Relaxed structures from a DFT study of interstitial O near the interface of amorphous HfO2 on amorphous InGaZnO4

They can include metastable forms and reference structures, such as a clean host or a free molecule. Learned potentials proposed many of the starting structures, and made any amorphous part.

A periodic cell (Ga20Hf40In20O161Zn20), relaxed in r2SCAN:
261
Lattice="11 0 0 0 11 0 0 0 26.3517" pbc="T T T"
O 7.873 1.067 0.053
O 6.031 8.415 0.102
In 1.706 9.329 0.242
O 4.359 5.715 0.425
O 5.175 0.103 0.466
Ga 0.855 4.35 0.71
O 3.42 8.28 0.664
O 10.364 5.595 0.846
In 9.538 2.155 0.888
Zn 5.22 2.044 0.99
O 0.185 7.974 1.133
Zn 6.912 7.433 1.54
O 7.613 9.808 1.53
O 7.151 5.399 1.649
In 4.854 9.575 1.817
In 9.68 9.586 1.846
In 1.876 1.058 1.909
O 0.741 10.301 1.879
O 0.739 2.854 1.979
O 1.807 5.385 2.002
Zn 7.252 0.622 2.067
O 3.644 2.179 2.197
Ga 8.973 5.498 2.159
In 3.607 6.607 2.176
O 8.733 7.44 2.214
O 6.596 2.439 2.359
Ga 0.636 6.806 2.5
O 9.211 3.671 2.61
O 9.242 0.892 2.67
O 5.322 7.739 2.773
O 3.224 10.471 2.834
Zn 2.935 3.795 2.911
Zn 6.178 4.229 2.92
O 1.979 7.857 3.143
O 5.848 10.875 3.405
O 4.489 4.905 3.483
O 10.407 5.956 3.615
Ga 1.669 9.653 3.594
Zn 4.251 0.977 3.705
Zn 8.149 2.451 3.835
In 0.069 3.869 3.773
O 10.199 9.293 3.932
O 1.228 0.619 4.099
In 8.976 7.604 4.386
O 7.557 5.942 4.466
In 10.187 0.374 4.609
O 1.952 3.989 4.59
In 5.69 7.14 4.746
Ga 6.82 10.367 4.856
O 6.777 3.228 5.034
O 3.589 6.789 4.996
O 7.191 8.614 4.973
O 10.168 2.663 5.184
O 8.17 0.637 5.267
O 3.737 1.799 5.379
O 2.044 9.458 5.469
In 3.599 4.768 5.589
Ga 7.221 4.792 5.871
In 2.032 0.707 6.111
Zn 5.439 2.134 6.076
Ga 2.939 8 6.161
O 5.949 0.069 6.333
O 5.593 5.564 6.323
O 9.655 7.203 6.373
O 0.004 10.925 6.53
O 4.707 8.436 6.741
Ga 10.629 3.068 6.929
Zn 0.444 8.992 6.878
Ga 7.752 0.99 7.103
O 9.562 8.504 7.101
O 8.248 4.819 7.402
O 1.716 7.465 7.414
O 0.028 4.774 7.463
Ga 4.869 10.112 7.485
O 1.031 2.02 7.637
O 3.223 4.521 7.618
O 6.446 2.222 7.719
Ga 9.643 5.984 7.733
Zn 5.543 6.93 7.73
O 3.152 10.759 7.721
O 9.194 2.202 7.769
Zn 1.688 5.64 8.132
O 8.45 10.737 8.244
In 10.419 0.49 8.509
O 7.216 7.172 8.668
O 0.63 9.645 8.904
In 7.761 3.448 8.954
O 5.775 10.349 9.04
Zn 2.023 2.347 9.206
In 7.647 9.101 9.153
Ga 4.176 4.539 9.293
O 4.499 6.445 9.27
Ga 2.416 10.056 9.298
Zn 5.5 1.351 9.422
O 10.257 6.661 9.36
O 3.944 2.676 9.562
O 6.077 4.473 10.038
Ga 10.908 8.359 10.042
O 3.645 8.909 10.013
O 2.393 5.396 10.135
O 2.175 0.515 10.326
O 7.15 1.96 10.299
O 10.094 1.007 10.484
O 9.036 3.975 10.567
In 6.328 6.58 10.563
Ga 3.148 7.146 10.555
O 9.287 9.037 10.589
Ga 9.642 5.69 10.827
O 1.331 2.773 10.987
O 6.543 8.739 11.044
O 1.384 7.894 11.061
Ga 4.981 9.81 11.077
O 5.081 0.643 11.284
In 8.275 0.601 11.327
Zn 0.668 0.624 11.595
In 3.427 1.83 11.588
O 8.18 6.419 11.635
Zn 6.732 3.309 11.728
Ga 1.722 4.413 11.681
O 0.008 5.201 11.934
O 4.543 6.747 11.886
O 3.525 3.91 12.138
In 9.861 3.182 12.406
In 8.568 8.433 12.531
O 0.291 9.947 12.559
O 4.284 9.42 12.773
O 7.928 2.136 12.879
Ga 4.475 5.229 12.892
Ga 1.048 8.314 12.954
O 8.066 10.481 13.016
O 10.794 1.557 13.234
O 6.193 4.519 13.153
O 2.67 1.008 13.337
O 2.013 6.684 13.435
O 10.385 7.473 13.352
Zn 5.535 8.245 13.503
O 1.222 3.922 13.611
Zn 7.778 5.771 13.711
O 7.227 7.604 13.849
Zn 10.28 10.705 13.949
O 9.402 4.564 13.973
Hf 0.219 5.709 14.125
Zn 3.303 10.303 14.143
Hf 1.449 2.12 14.468
Hf 7.432 0.957 14.615
O 4.259 5.512 14.719
O 1.859 8.851 14.725
O 5.663 2.249 15.062
Hf 2.986 7.13 15.26
O 4.71 8.208 15.324
Hf 5.67 4.226 15.398
O 8.981 10.87 15.379
O 0.684 0.307 15.52
O 8.442 2.343 15.71
O 7.35 5.184 15.665
O 6.1 10.824 15.72
O 1.644 5.657 15.825
O 2.899 2.617 15.852
O 0.114 2.787 15.938
O 10.189 6.007 15.903
O 3.365 10.72 16.053
Hf 9.19 4.254 16.189
Hf 4.529 1.257 16.518
Hf 10.014 1.149 16.565
Hf 1.316 9.73 16.706
Hf 5.84 9.039 16.773
O 7.515 8.045 16.919
O 2.403 7.851 17.131
O 10.803 8.258 17.119
O 5.385 4.277 17.334
Hf 0.592 6.409 17.436
Hf 1.766 3.349 17.477
O 10.883 4.338 17.649
O 10.479 10.599 17.822
O 5.089 7.404 17.911
O 5.853 1.468 18.035
O 8.305 4.612 17.955
Hf 6.743 6.104 18.142
Hf 9.039 8.754 18.128
O 9.333 1.982 18.287
O 3.469 2.274 18.265
O 2.252 10.267 18.345
O 2.11 5.144 18.55
O 5.101 9.921 18.521
O 7.955 10.4 18.552
O 1.026 1.98 18.66
Hf 3.543 8.498 19.004
Hf 5.213 3.214 19.147
O 8.113 7.183 19.19
Hf 9.822 3.783 19.297
O 10.584 6.13 19.312
Hf 9.663 0.425 19.632
Hf 6.306 0.25 19.741
Hf 2.554 0.843 19.677
O 5.837 5.291 19.696
O 1.662 7.774 19.682
O 9.972 8.922 19.971
O 6.84 2.509 20.161
O 4.556 1.273 20.373
Hf 1.38 5.766 20.366
O 8.631 4.786 20.535
O 0.504 0.166 20.607
O 2.989 9.925 20.611
O 9.688 2.204 20.749
O 0.42 4.036 20.721
O 4.26 7.597 20.651
O 4.153 3.831 20.78
O 8.103 0.169 20.916
Hf 9.253 6.701 20.902
Hf 0.79 9.122 21.028
O 2.262 1.993 21.383
O 5.975 9.925 21.441
Hf 4.666 5.721 21.577
Hf 7.527 3.553 21.728
O 0.155 7.025 21.745
Hf 0.371 2.243 21.867
O 7.893 7.83 21.854
O 2.542 5.937 21.98
Hf 4.172 9.23 22.248
Hf 4.117 2.335 22.312
O 6.502 5.211 22.281
Hf 7.888 9.779 22.387
O 2.067 8.693 22.601
O 10.059 9.55 22.569
O 4.019 0.231 22.838
O 6.155 2.427 22.872
O 8.946 5.646 22.858
O 5.072 7.394 23.087
O 8.72 2.893 23.231
O 4.139 4.289 23.2
Hf 1.517 6.965 23.44
O 0.596 0.817 23.452
O 0.405 3.402 23.515
Hf 7.239 6.73 23.558
O 8.505 0.129 24.006
O 7.245 8.772 24.114
O 3.249 2.127 24.297
Hf 9.686 4.424 24.331
Hf 10.389 10.417 24.365
O 3.947 9.274 24.505
O 6.109 0.313 24.564
Hf 7.322 1.985 24.552
O 0.08 6.031 24.592
O 2.936 6.338 24.695
Hf 4.112 0.247 24.867
O 5.874 5.848 24.877
O 0.598 8.637 24.89
Hf 1.189 2.064 25
Hf 3.977 4.351 25.163
O 8.469 6.375 25.255
Hf 4.56 7.424 25.299
O 8.223 3.612 25.575
O 5.548 3.078 25.725
Hf 7.257 10.033 25.788
O 10.789 0.797 25.928
O 10.729 3.337 25.915
Hf 10.136 7.281 25.864
O 9.288 9.268 25.907
O 2.241 3.697 26.009
O 2.371 0.392 26.12
Zn 6.802 4.782 26.215

A periodic cell (Ga20Hf40In20O161Zn20), relaxed in r2SCAN:
261
Lattice="11 0 0 0 11 0 0 0 26.3517" pbc="T T T"
O 7.874 1.056 0.062
O 6.057 8.406 0.106
In 1.727 9.325 0.234
O 4.386 5.712 0.432
O 5.186 0.096 0.471
Ga 0.881 4.347 0.71
O 3.443 8.28 0.663
In 9.543 2.164 0.881
O 10.387 5.605 0.874
Zn 5.237 2.034 0.987
O 0.213 7.973 1.12
O 7.63 9.789 1.533
Zn 6.981 7.518 1.603
O 7.191 5.445 1.669
In 4.857 9.577 1.83
In 1.897 1.053 1.911
In 9.701 9.572 1.864
O 0.755 10.305 1.856
O 0.758 2.85 1.977
O 1.846 5.373 1.989
Zn 7.267 0.608 2.075
O 3.667 2.175 2.201
Ga 9.004 5.524 2.219
In 3.636 6.614 2.185
O 8.793 7.466 2.297
O 6.608 2.447 2.361
Ga 0.657 6.784 2.475
O 9.259 0.878 2.644
O 9.228 3.674 2.624
O 5.348 7.749 2.784
O 3.22 10.462 2.836
Zn 2.965 3.792 2.915
Zn 6.171 4.25 2.85
O 1.996 7.838 3.128
O 5.87 10.877 3.422
O 4.513 4.918 3.483
O 10.458 5.936 3.626
Ga 1.638 9.627 3.582
Zn 4.26 0.957 3.711
Zn 8.131 2.477 3.809
In 0.106 3.858 3.774
O 10.319 9.313 3.933
O 1.239 0.633 4.093
O 7.643 5.983 4.517
In 9.107 7.611 4.51
In 10.21 0.399 4.59
O 1.992 4.017 4.591
In 5.761 7.177 4.761
O 7.264 8.643 4.911
Ga 6.854 10.384 4.886
O 3.647 6.841 5.008
O 6.815 3.23 5.083
O 8.191 0.701 5.215
O 10.221 2.665 5.201
O 3.727 1.758 5.382
O 2.076 9.458 5.444
In 3.624 4.826 5.584
Ga 7.264 4.812 5.885
In 2.043 0.624 6.09
Zn 5.391 2.193 6.086
Ga 2.999 8.051 6.185
O 5.99 0.14 6.347
O 5.627 5.583 6.325
O 9.984 7.461 6.41
O 10.979 10.796 6.512
O 4.787 8.463 6.754
Zn 0.32 8.84 6.804
Ga 10.662 3.132 6.93
Ga 7.764 1.194 6.987
O 8.348 4.912 7.375
O 0.091 4.819 7.473
O 1.825 7.512 7.478
O 8.473 9.542 7.498
Ga 4.935 10.143 7.494
O 1.021 1.979 7.604
O 3.25 4.505 7.609
Ga 9.753 6.127 7.602
O 6.444 2.332 7.712
O 3.184 10.725 7.712
O 9.209 2.275 7.762
Zn 5.545 6.916 7.764
Zn 1.746 5.674 8.129
O 8.454 10.891 8.161
In 10.5 0.517 8.456
O 7.168 7.077 8.779
O 0.575 9.597 8.85
In 7.783 3.534 8.949
O 5.809 10.376 9.074
Zn 2.049 2.309 9.162
Ga 2.383 9.995 9.245
Ga 4.171 4.523 9.295
O 4.479 6.421 9.295
O 10.22 6.745 9.343
In 7.53 9.03 9.293
Zn 5.537 1.379 9.438
O 3.949 2.659 9.548
O 3.636 8.901 10.009
O 6.06 4.435 10.072
O 2.368 5.397 10.138
Ga 10.864 8.405 10.087
O 2.15 0.474 10.267
O 7.209 1.955 10.26
O 10.108 0.982 10.423
O 9.037 4.007 10.569
In 6.291 6.526 10.64
Ga 3.125 7.143 10.559
O 9.23 9.103 10.632
Ga 9.634 5.729 10.791
O 1.349 2.753 10.948
O 1.363 7.924 11.071
O 6.454 8.718 11.131
Ga 4.919 9.833 11.105
In 8.319 0.609 11.333
O 5.072 0.665 11.299
Zn 0.663 0.636 11.572
In 3.393 1.823 11.567
Zn 6.707 3.282 11.721
Ga 1.69 4.402 11.659
O 8.185 6.442 11.659
O 10.989 5.219 11.92
O 4.502 6.739 11.918
O 3.496 3.901 12.133
In 9.825 3.226 12.426
O 0.269 9.961 12.549
In 8.554 8.446 12.589
O 4.215 9.424 12.784
O 7.912 2.15 12.872
Ga 4.434 5.209 12.913
Ga 1.042 8.335 12.963
O 8.037 10.5 13.021
O 6.171 4.525 13.148
O 10.768 1.575 13.2
O 2.623 1.008 13.314
O 1.996 6.698 13.444
O 10.376 7.495 13.37
Zn 5.492 8.241 13.48
O 1.191 3.928 13.593
Zn 7.753 5.781 13.719
O 7.187 7.611 13.871
O 9.382 4.589 13.985
Zn 10.285 10.728 13.954
Hf 0.209 5.724 14.127
Zn 3.267 10.322 14.157
Hf 1.427 2.131 14.461
Hf 7.416 0.959 14.615
O 4.239 5.504 14.736
O 1.835 8.862 14.735
O 5.649 2.252 15.059
Hf 2.973 7.136 15.265
O 4.693 8.212 15.319
Hf 5.665 4.229 15.403
O 8.971 10.877 15.376
O 0.668 0.318 15.511
O 8.425 2.351 15.71
O 7.339 5.194 15.676
O 6.089 10.826 15.719
O 2.878 2.617 15.841
O 1.632 5.657 15.825
O 0.088 2.796 15.926
O 10.183 6.014 15.911
O 3.347 10.732 16.058
Hf 9.185 4.26 16.195
Hf 4.522 1.261 16.52
Hf 9.998 1.157 16.566
Hf 1.3 9.737 16.713
Hf 5.833 9.033 16.765
O 7.512 8.046 16.924
O 2.392 7.855 17.133
O 10.796 8.26 17.126
O 5.376 4.269 17.335
Hf 0.589 6.412 17.443
Hf 1.763 3.353 17.476
O 10.881 4.338 17.649
O 10.479 10.605 17.816
O 5.084 7.399 17.904
O 5.85 1.465 18.032
O 8.303 4.613 17.962
Hf 6.745 6.105 18.144
Hf 9.035 8.752 18.134
O 9.329 1.984 18.293
O 3.467 2.275 18.259
O 2.248 10.264 18.347
O 2.11 5.144 18.549
O 5.101 9.917 18.515
O 7.958 10.405 18.553
O 1.023 1.981 18.654
Hf 3.543 8.496 19.005
Hf 5.213 3.21 19.149
O 8.115 7.181 19.194
Hf 9.825 3.783 19.303
O 10.586 6.126 19.317
Hf 9.666 0.424 19.636
Hf 6.308 0.247 19.741
Hf 2.555 0.841 19.676
O 5.839 5.288 19.695
O 1.663 7.771 19.683
O 9.977 8.931 19.97
O 6.841 2.498 20.158
O 4.556 1.269 20.367
Hf 1.386 5.765 20.371
O 8.635 4.78 20.543
O 0.509 0.168 20.606
O 4.263 7.592 20.649
O 2.994 9.923 20.609
O 0.426 4.032 20.72
O 9.688 2.204 20.758
O 4.158 3.828 20.783
O 8.107 0.169 20.918
Hf 9.26 6.695 20.91
Hf 0.794 9.121 21.033
O 2.268 1.992 21.379
O 5.982 9.921 21.437
Hf 4.677 5.717 21.581
Hf 7.531 3.536 21.729
O 0.164 7.024 21.747
Hf 0.378 2.237 21.868
O 7.9 7.83 21.852
O 2.552 5.931 21.983
Hf 4.181 9.223 22.246
Hf 4.122 2.33 22.314
O 6.516 5.202 22.279
Hf 7.898 9.779 22.39
O 2.079 8.688 22.599
O 10.068 9.551 22.566
O 4.028 0.222 22.835
O 6.158 2.415 22.871
O 8.964 5.655 22.863
O 5.09 7.387 23.083
O 4.154 4.287 23.204
O 8.709 2.901 23.252
O 0.608 0.814 23.448
Hf 1.534 6.962 23.448
O 0.406 3.398 23.513
Hf 7.252 6.726 23.553
O 8.513 0.121 24.01
O 7.256 8.763 24.114
O 3.26 2.117 24.289
Hf 9.695 4.422 24.339
Hf 10.397 10.418 24.368
O 3.962 9.265 24.503
O 6.118 0.305 24.566
Hf 7.309 1.993 24.574
O 0.097 6.024 24.597
O 2.956 6.34 24.699
Hf 4.122 0.24 24.863
O 5.891 5.839 24.875
O 0.611 8.633 24.883
Hf 1.203 2.063 24.997
Hf 4.008 4.351 25.171
O 8.484 6.35 25.264
Hf 4.584 7.423 25.31
O 8.246 3.601 25.609
O 5.573 3.065 25.718
Hf 7.271 10.025 25.789
O 10.792 0.808 25.916
O 10.751 3.347 25.917
Hf 10.154 7.277 25.865
O 9.3 9.257 25.906
O 2.266 3.691 26.004
O 2.381 0.391 26.112
Zn 6.874 4.845 26.221

A periodic cell (Ga20Hf40In20O161Zn20, charge +1, net moment 1 μB), relaxed in r2SCAN:
261
Lattice="11 0 0 0 11 0 0 0 26.3517" pbc="T T T"
O 7.86 1.039 0.082
O 6.039 8.41 0.112
In 1.711 9.322 0.235
O 4.371 5.714 0.427
O 5.18 0.103 0.47
Ga 0.872 4.351 0.713
O 3.425 8.275 0.666
In 9.529 2.174 0.875
O 10.373 5.594 0.851
Zn 5.209 2.05 0.982
O 0.187 7.975 1.134
Zn 6.899 7.401 1.538
O 7.605 9.814 1.551
O 7.153 5.378 1.657
In 4.85 9.566 1.809
In 9.695 9.596 1.832
In 1.88 1.06 1.9
O 0.757 10.298 1.882
Zn 7.24 0.626 2.04
O 0.755 2.86 1.988
O 1.813 5.387 2.01
O 3.649 2.179 2.196
Ga 8.981 5.491 2.152
In 3.613 6.599 2.177
O 8.723 7.439 2.192
O 6.61 2.43 2.347
Ga 0.641 6.81 2.501
O 9.217 3.666 2.612
O 9.231 0.883 2.655
O 5.326 7.736 2.776
O 3.24 10.472 2.846
Zn 2.932 3.789 2.918
Zn 6.189 4.216 2.946
O 1.985 7.858 3.147
O 5.873 10.896 3.387
O 4.493 4.89 3.489
O 10.4 5.964 3.61
Ga 1.685 9.654 3.591
Zn 4.26 0.982 3.699
Zn 8.172 2.445 3.849
In 0.072 3.873 3.775
O 10.187 9.291 3.921
O 1.229 0.615 4.099
In 8.969 7.604 4.365
O 7.556 5.944 4.468
In 10.188 0.365 4.6
O 1.95 3.987 4.6
In 5.692 7.143 4.752
Ga 6.828 10.37 4.849
O 6.774 3.235 5.02
O 3.596 6.785 4.991
O 7.193 8.618 4.971
O 10.158 2.661 5.177
O 8.171 0.643 5.261
O 3.742 1.803 5.372
O 2.049 9.456 5.471
In 3.601 4.766 5.592
Ga 7.219 4.794 5.873
In 2.035 0.717 6.104
Zn 5.441 2.135 6.072
Ga 2.946 7.993 6.157
O 5.948 0.065 6.327
O 5.594 5.565 6.33
O 9.635 7.198 6.372
O 0.001 10.914 6.526
O 4.708 8.433 6.75
Ga 10.619 3.065 6.924
Zn 0.471 8.998 6.857
Ga 7.75 0.983 7.1
O 9.592 8.493 7.061
O 8.245 4.811 7.404
O 1.708 7.459 7.397
O 0.02 4.771 7.465
Ga 4.864 10.115 7.481
O 1.024 2.016 7.624
O 3.224 4.528 7.623
O 6.44 2.214 7.722
Ga 9.635 5.975 7.745
Zn 5.549 6.927 7.738
O 3.149 10.765 7.717
O 9.187 2.193 7.768
Zn 1.681 5.638 8.132
O 8.448 10.712 8.218
In 10.412 0.479 8.503
O 7.228 7.178 8.667
O 0.622 9.634 8.892
In 7.761 3.442 8.96
O 5.759 10.365 9.048
Zn 2.014 2.348 9.196
In 7.641 9.107 9.175
Ga 4.174 4.543 9.3
O 4.51 6.449 9.287
Ga 2.404 10.062 9.291
Zn 5.493 1.371 9.418
O 10.251 6.665 9.362
O 3.94 2.675 9.556
O 6.078 4.47 10.04
Ga 10.906 8.361 10.05
O 3.633 8.912 10.004
O 2.389 5.41 10.132
O 2.16 0.517 10.319
O 7.14 1.95 10.304
O 10.092 1.007 10.472
O 9.021 3.978 10.578
In 6.334 6.576 10.568
Ga 3.146 7.152 10.559
O 9.285 9.042 10.595
Ga 9.635 5.693 10.832
O 1.343 2.785 10.977
O 6.529 8.736 11.038
Ga 4.984 9.819 11.026
O 1.383 7.902 11.067
In 8.289 0.611 11.345
O 5.06 0.653 11.271
Zn 0.658 0.619 11.595
In 3.401 1.848 11.586
O 8.18 6.434 11.642
Zn 6.739 3.321 11.735
Ga 1.718 4.428 11.681
O 0.002 5.204 11.935
O 4.543 6.78 11.908
O 3.528 3.933 12.121
In 9.859 3.194 12.424
In 8.585 8.445 12.551
O 0.267 9.942 12.556
O 4.322 9.489 12.762
O 7.93 2.146 12.881
Ga 4.473 5.243 12.898
Ga 1.043 8.317 12.96
O 8.037 10.483 13.017
O 10.796 1.558 13.223
O 6.192 4.535 13.153
O 2.665 1.01 13.333
O 2.011 6.685 13.435
O 10.384 7.474 13.364
Zn 5.535 8.258 13.468
O 1.22 3.923 13.606
Zn 7.773 5.783 13.726
O 7.22 7.617 13.847
O 9.396 4.574 13.981
Zn 10.3 10.711 13.97
Hf 0.217 5.71 14.134
Zn 3.294 10.31 14.149
Hf 1.448 2.125 14.472
Hf 7.429 0.957 14.619
O 4.254 5.508 14.725
O 1.867 8.861 14.711
O 5.662 2.25 15.059
Hf 2.986 7.128 15.259
O 4.713 8.215 15.28
Hf 5.669 4.226 15.4
O 8.982 10.873 15.379
O 0.684 0.309 15.52
O 8.439 2.346 15.715
O 7.345 5.194 15.675
O 6.1 10.826 15.721
O 1.64 5.66 15.824
O 2.896 2.616 15.852
O 0.11 2.788 15.935
O 10.186 6.01 15.91
O 3.369 10.716 16.058
Hf 9.187 4.256 16.196
Hf 4.53 1.258 16.52
Hf 10.011 1.153 16.572
Hf 1.314 9.731 16.712
Hf 5.834 9.037 16.758
O 7.513 8.057 16.919
O 2.403 7.858 17.122
O 10.804 8.261 17.122
O 5.381 4.268 17.332
Hf 0.591 6.41 17.44
Hf 1.766 3.349 17.481
O 10.883 4.338 17.648
O 10.48 10.602 17.827
O 5.076 7.397 17.879
O 5.851 1.463 18.037
O 8.303 4.614 17.961
Hf 6.746 6.102 18.137
Hf 9.039 8.758 18.13
O 9.334 1.988 18.293
O 3.468 2.271 18.266
O 2.252 10.265 18.347
O 2.11 5.144 18.548
O 5.108 9.91 18.518
O 7.963 10.408 18.561
O 1.025 1.981 18.664
Hf 3.543 8.496 18.998
Hf 5.213 3.211 19.147
O 8.111 7.183 19.186
Hf 9.824 3.789 19.302
O 10.585 6.122 19.315
Hf 9.659 0.432 19.638
Hf 6.305 0.245 19.743
Hf 2.553 0.843 19.678
O 5.835 5.292 19.689
O 1.662 7.77 19.676
O 9.973 8.908 19.977
O 6.838 2.503 20.163
O 4.554 1.268 20.374
Hf 1.383 5.763 20.366
O 8.631 4.79 20.54
O 0.498 0.166 20.612
O 4.264 7.594 20.644
O 2.986 9.919 20.61
O 0.425 4.031 20.723
O 9.678 2.213 20.76
O 4.153 3.828 20.779
O 8.102 0.168 20.925
Hf 9.255 6.708 20.899
Hf 0.795 9.118 21.024
O 2.262 1.989 21.386
O 5.973 9.921 21.443
Hf 4.671 5.717 21.572
Hf 7.536 3.544 21.725
O 0.16 7.025 21.746
Hf 0.371 2.24 21.867
O 7.888 7.827 21.854
O 2.547 5.936 21.98
Hf 4.172 9.223 22.243
Hf 4.116 2.331 22.309
O 6.507 5.202 22.278
Hf 7.887 9.775 22.389
O 2.066 8.691 22.604
O 10.048 9.552 22.578
O 4.016 0.224 22.838
O 6.158 2.418 22.878
O 8.954 5.647 22.865
O 5.075 7.387 23.087
O 4.143 4.284 23.197
O 8.709 2.898 23.251
Hf 1.519 6.96 23.437
O 0.593 0.815 23.458
O 0.402 3.4 23.517
Hf 7.244 6.717 23.553
O 8.497 0.127 24.026
O 7.249 8.759 24.12
O 3.251 2.124 24.297
Hf 9.689 4.422 24.34
Hf 10.389 10.418 24.369
O 3.95 9.267 24.509
O 6.106 0.302 24.563
Hf 7.307 1.982 24.553
O 0.083 6.032 24.597
O 2.942 6.333 24.697
Hf 4.108 0.241 24.861
O 5.88 5.837 24.878
O 0.59 8.64 24.893
Hf 1.192 2.066 25
Hf 3.984 4.349 25.158
O 8.471 6.346 25.265
Hf 4.564 7.415 25.294
O 8.245 3.575 25.616
O 5.561 3.071 25.718
Hf 7.251 10.022 25.777
O 10.782 0.807 25.937
O 10.747 3.346 25.919
Hf 10.133 7.275 25.869
O 9.282 9.267 25.927
O 2.256 3.692 26.016
O 2.37 0.388 26.119
Zn 6.818 4.774 26.211
